DFT results

At the rev-vdW-DF2//r2SCAN+rVV10 level, the reaction WF6 → WF5* + F* at a full inhibitor layer of (dimethylamino)trimethylsilane (bound by SiMe3(NMe2) + H* → SiC3H9* + C2H7N; 2.8 per nm²) on amorphous SiO2 with 4.1 OH per nm² (1.45 nm² cell) (remark: not checked against measurements; from a constrained structure, not a true saddle; includes a rearrangement of the surface; one patch of a glass that a learned potential made; the slab has a lower form) shows a TS energy relative to separated reactants of 0.87 eV, an activation energy from the adsorbed state of 1.14 eV and a ΔE‡ shift of the TS level by the inhibitor (inhibited − uninhibited, best site on each) of 0.33 eV.